Calculated properties

formula & space group & functional & computed electronic band gap [eV] \\
\hline
monoclinic HfO8TiZr2 & P21, monoclinic & HSE06 hybrid DFT & 4.07 \\